Q: What does DD-r2SCAN give for Ca replacing Si in 4H-silicon carbide (most stable geometry for each charge state) (remark: the spin is unsure; not checked against measurements)?
A: The transition level ε(0/−1) measured from the VBM is 1.28 eV, the d(E$_T$ − E$_V$)/dp, 0/-1 level is 4 meV/GPa and the d(E$_C$ − E$_T$)/dp, 0/-1 level is -1 meV/GPa.

Q: What does r²SCAN give for Hg on Hf's site in monoclinic HfO2 [P21/c] (net spin 1 μB at charge -3 and 0 μB at charge -4, in a metastable form at charge -4) (remark: one charge is never the lowest (negative U); this method missed its lab check)?
A: The transition level ε(−3/−4) measured from the VBM is 4.13 eV and the transition level ε(−3/−4) measured down from the CBM is 0.46 eV.

Task: estimate the G0W0 from r2SCAN + r2SCAN relaxation energies result for Se replacing N in beta-silicon nitride [P6$_3$/m, hexagonal] (2c site, 3-fold coordinated by silicon, average site–Si distance 1.73 Å) (remark: the host's gap may be too narrow; not converged with the cell's size; not checked against measurements).
Answer: transition level ε(+2/+1) measured from the VBM 0.46 eV and transition level ε(+1/−1) measured from the VBM 4.15 eV

Q: What does dielectric-dependent range-separated hybrid r2SCAN give for Ta_Mo in free-standing monolayer 2H-MoSe$_2$ (remark: such values missed their lab check)?
A: The transition level ε(0/−1) measured from the VBM is 0.83 eV, the transition level ε(0/−1) measured down from the CBM is 1.60 eV and the (0/-1) charge transition level relative to the vacuum level is -5.15 eV.

Q: What does HSE give for the complex formed by N replacing O and W replacing In in IGZO (InGaZnO$_4$) [P2/m, monoclinic] (cation-ordered supercell, global-minimum configuration found per charge state) (remark: not checked against measurements)?
A: The transition level ε(+2/+1) measured from the VBM is 2.50 eV, the d(E$_T$ − E$_V$)/dp, +2/+1 level is -26 meV/GPa and the d(E$_C$ − E$_T$)/dp, +2/+1 level is 49 meV/GPa.

Task: estimate the r2SCAN+rVV10 result for Ir_W in free-standing monolayer 2H-WSe$_2$ (remark: such values missed their lab check).
Answer: transition level ε(0/−1) measured from the VBM 1.21 eV, transition level ε(0/−1) measured down from the CBM 0.49 eV, (0/-1) charge transition level relative to the vacuum level -4.13 eV, transition level ε(−1/−2) measured from the VBM 2.20 eV, transition level ε(−1/−2) measured down from the CBM -0.50 eV and (-1/-2) charge transition level relative to the vacuum level -3.15 eV

Task: estimate the HSE result for coplanar Mo_S–V_S defect pair in 2D 2H-MoS$_2$ (free-standing monolayer) (remark: such values missed their lab check).
Answer: transition level ε(+1/0) measured from the VBM 0.48 eV, transition level ε(+1/0) measured down from the CBM 1.74 eV, (+1/0) charge transition level relative to the vacuum level -5.89 eV, transition level ε(0/−1) measured from the VBM 1.67 eV, transition level ε(0/−1) measured down from the CBM 0.55 eV and (0/-1) charge transition level relative to the vacuum level -4.70 eV

Task: estimate the r²SCAN result for S on O's site in HfZrO4 [Pc] (an ordered alloy, in its lowest form at each charge) (remark: its two charges lie on unlike sites or axes; one charge would lose its carrier to a band; not checked against measurements).
Answer: transition level ε(0/−1) measured from the VBM 4.49 eV, d(E$_T$ − E$_V$)/dp, 0/-1 level 14 meV/GPa and d(E$_C$ − E$_T$)/dp, 0/-1 level -1 meV/GPa